Compound; Symmetry; Case; Theory; Volume per atom [Å³/atom]
MgCd₂Hg₂Te₅; I-4m2; +1% uniaxial strain along [001]; DFT-r2SCAN; 35.1
ilmenite CdSnO3; R-3; -; SOGGA11; 13.7
Pb2MgZnS4; Pmmm; -; SevenNet-0 (machine-learned potential); 22.9
W₂MoSe₃STe₂; P1; Cm order with 42% unlike pairs; rev-vdW-DF2; 21.8